| Formula | Symmetry | System | Functional | Formation enthalpy [eV/atom] |
|---|---|---|---|---|
| trigonal PdLi2I6 | #162 | two-dimensional structure, 1-layer-thick film | r2SCAN+D3(BJ) | -0.88 |